OH-terminated α-cristobalite SiO2(101) with 4.9 single Si-OH groups per nm², band of the O-H stretch of weakly hydrogen-bonded OH bonded to Si (the lower in wavenumber of 2 such; one mode per cell) at the reacting site before the step Ga-O-H* + HfCl4 → Ga-O-HfCl3* + HCl (earlier: GaMe3 binds at O-H and loses Me as CH4, then H2O replaces the grafted group's Me with OH, releasing CH4 (twice)), simulation cell of 1.6 nm² | r²SCAN+rVV10 (remark: not checked against measurements) | infrared band strength per cell for out-of-plane polarisation: 17 km/mol